First-principles data

Crystal  Symmetry  System  Theory  Volume [Å³/atom]
CrRuIrGa  R3m  -1% uniaxial strain along [1-100]  r²SCAN  13.4
tetragonal Co$_{5}$WSi$_{4}$  P4/mmm  -  GGA-PBEsol  10.8
orthorhombic Ti$_{2}$Mn$_{3}$Al  Cmmm  -  GGA-PBEsol  12.8
CaScIn6  P4/mmm  -  GGA-PBEsol  23.4